Simulation summary

* SnAgMg (F-43m): r2SCAN+rVV10 net magnetic moment μ 0.00 Bohr magnetons per atom
* Sn3Ac (Pm-3m): LDA net magnetic moment μ 0.00 Bohr magnetons per atom
* Li2GeSiO2N2 (Pmn21): HSE06 net magnetic moment μ 0.00 Bohr magnetons per atom
* WIn2N4 (Fd-3m): r²SCAN net magnetic moment μ 0.00 Bohr magnetons per atom